DFT results

AlCr8Si3B8 [Immm] was studied in DFT (PBEsol), where its net spin moment equals 0.0 Bohr magnetons per atom.

Within r2SCAN meta-GGA, AlTlGeSiO6 [I41/a] is found to have an incompressibility of 51 GPa.

Zr3Si4Se [Pmmn] (spin-orbit: if heavy) was studied in r2SCAN meta-GGA, where its r2SCAN electron-phonon resistivity at 300 K in the lowest-resistivity direction, including any SOC correction equals 25.99 μΩ-cm, its ratio of worst-direction to best-direction resistivity in r2SCAN, after any SOC correction equals 4.84, its phonon contribution to the electrical resistivity at 77 K (Ziman formula) equals 3.39 μΩ-cm, its phonon-limited TCR at 300 K (r2SCAN, including any SOC correction) equals 0.405 % per K, its τ_Drude (300 K, r2SCAN, SOC-corrected where applicable) equals 15.1 fs and its bare plasma frequency from the r2SCAN functional, after any correction for spin-orbit effects equals 2.92 eV.

ScV2MoC3H [R3m] was studied in r2SCAN meta-GGA, where its superconducting gap variation across the Fermi surface (r2SCAN, SOC-corrected where applicable) equals 32 %, its clean-limit λ_L (r2SCAN, SOC-corrected where applicable) equals 73 nm, its intrinsic coherence length ξ_0 (r²SCAN, SOC-corrected where applicable) equals 11 nm, its λ_ep⟨(ħω)²⟩ in r²SCAN, including any correction for spin–orbit coupling equals 1957 meV² and its ω_log (r2SCAN, with any SOC correction) equals 28.0 meV.

In4LaCsI8 [P1] was studied in r2SCAN+rVV10, where its rigidity modulus equals 5 GPa and its Young's modulus (Y) equals 14 GPa.

Within r2SCAN+U, La2Cu2O5 [Pnma] is found to have a rigidity modulus of 42 GPa and a Young's modulus (Y) of 111 GPa.

K2LiVO4 [P21/c] was studied in r2SCAN meta-GGA, where its incompressibility equals 36 GPa.

BeCl2 [Cmce] was studied in HSE06+D3, where its highest Γ-point phonon frequency without LO–TO splitting (HSE06) equals 615 cm-1, its HSE06 IR intensity ratio I_max/ΣI equals 44 %, its HSE06 I_IR of the most intense line equals 839 km/mol per formula unit and its ΣI_IR/V (all modes, HSE06) equals 37.41 km/mol per Å³.